At the r2SCAN level, an O atom (bonded to 1 In and 3 Zn at 2.04 to 2.12 Å) in a-InGaZnO4 at a low density of 4.75 g/cm³ (pristine, quenched model 4) (remark: such values missed their lab check; a learned potential made the glass) shows a ¹⁷O C_Q of 2.59 MHz and a ηQ of 0.85.